DFT results

La₃NbO₇ [Pnma], (100) in-plane biaxial strain of +2.4% by GW (G0W0 from r2SCAN) -> computed smallest direct gap 4.822 eV